DFT results

AgAl3 (space group C2/c) | DFT-r2SCAN | density of states within about 0.2 eV of the Fermi level 0.335 states/eV per atom